First-principles data

[DFT (r2SCAN)] monoclinic ZrO2 in P21/c, F on O's site next to Si on Zr's site, charge +1, at a 3-fold site of O, C1 symmetry: mean separation of the defect's silicon atom from 3 neighbouring oxygen atoms = 1.744 Å, mean separation of the defect's fluorine atom from 2 neighbouring zirconium atoms = 2.192 Å, net spin magnetic moment = 0 μ_B